Task: estimate the r²SCAN result for Ca$_3$AuGe$_3$ [C2/m, monoclinic].
Answer: Ca 3d partial density of states at the Fermi level per eV per Ca atom 0.18, Au 5d partial density of states at the Fermi level per eV per Au atom 0.083, Ge 4s partial density of states at the Fermi level per eV per Ge atom 0.011 and Ge 4p partial density of states at the Fermi level per eV per Ge atom 0.27